First-principles data

* AlB2N3 (space group Pm), Sb substituting for N (site 4 of 6), 1 in 36: PET-OMat-S (machine-learned potential) energy of substitution 9.38 eV
* BiTaTi₂ (space group P4/mmm, tetragonal), (110)-oriented surface, 4.9 Å film: PET-OMAD-S (machine-learned potential) surface energy per unit area 1.23 J/m^2
* Sc₅Y₃N₈ (space group Cm, monoclinic), neutral Sc vacancy (VSc) (site 1 of 5), 32-atom cell, from the pure elements: r²SCAN+SOC (remark: doubtful: it includes the strain energy of another functional's geometry) ΔEf 10.14 eV
* Ta₂Ba₃O₇ (space group I4/mmm, tetragonal), Nb on the Ta site (NbTa), 12.5% Nb: DFT-HSE06 DOS near EF (about ±0.4 eV) 0.201 states/eV per atom
* Pt₂MnTa (space group I4/mmm, tetragonal): DFT (LDA) net magnetic moment μ 0.62 Bohr magnetons per atom
* Np₃ThO₄Se₄ (space group I4mm, tetragonal): DFT-HSE06 (remark: doubtful) computed band gap 0.00 eV
* Ti₂MgO₄ spinel (space group Fd3̄m, cubic), Mn on the Ti site (MnTi), 6.25% Mn: DFT-r2SCAN (remark: doubtful) total spin moment ms of the cell 10.77 μB, maximum atom-resolved spin moment 4.305 μB
* Ti2WCuAl8 (space group Amm2), Si substituting for Al (next to 6 Al, 2 Cu, 2 Ti and 2 W), 1 in 24: PET-OMAD-S (machine-learned potential) energy of substitution -0.02 eV
* Sc4AsP2S (space group Cmmm): WC computed band gap 0.00 eV
* Pt₉Mg₂Sb (space group P4/mmm, tetragonal), Cd on the Mg site (CdMg), 1 in 8: AM05 DOS near EF (about ±0.4 eV) 0.628 states/eV per atom
* weberite CrNiNa₂F₇, neutral F vacancy (VF) (next to 1 Cr and 1 Ni), 44-atom cell, from the pure elements: r²SCAN+rVV10 (remark: not the ground state; doubtful: it includes the strain energy of another functional's geometry) ΔEf 5.57 eV
* InAg₃Mg₂ (space group Cmmm, orthorhombic), (010)-oriented surface, 6.9 Å film: DFT-HSE06 DOS near EF (about ±0.2 eV) 0.305 states/eV per atom
* BaPbF6 (space group R-3): PBEsol+D3(BJ) (remark: doubtful: it includes the strain energy of another functional's geometry) formation enthalpy -2.78 eV/atom
* Al₃AuSc₂ (space group R3̄m, rhombohedral), In on the Au site (InAu), 1 in 8: DFT (LDA) DOS near EF (about ±0.4 eV) 0.726 states/eV per atom
* GeSb₂Te₄, neutral Ge vacancy (VGe) in a sheet, 28-atom cell: DFT-HSE06 (remark: doubtful) total spin moment ms of the cell 0.500 μB, maximum atom-resolved spin moment 0.045 μB
* Mo₃V (space group Immm, orthorhombic), (010)-oriented surface, 10.9 Å film: DFT (LDA) work function 5.08 eV